Crystal & System & Method & Remark & As 3d core-level binding energy shift from the defect-free crystal [eV] \\
\hline
cubic aluminum arsenide & oxygen-on-arsenic substitution complexed with an oxygen-on-arsenic substitution (O_As–O_As), charge +2, atom: As with 4 Al at 2.45 to 2.58 Å, 3.8 Å from the defect & PBEsol ΔSCF on r2SCAN geometries & such values missed their lab check; one k-point can split like atoms by about 0.3 eV & 0.61 \\
cubic gallium arsenide & missing arsenic atom complexed with a tin-on-gallium substitution (V_As–Sn_Ga), charge 0, atom: As with 3 Ga at 2.43 to 2.45 Å and 1 Sn at 2.68 Å, 2.7 Å from the defect & PBEsol ΔSCF on r2SCAN geometries & such values missed their lab check; one k-point can split like atoms by about 0.3 eV & -0.16 \\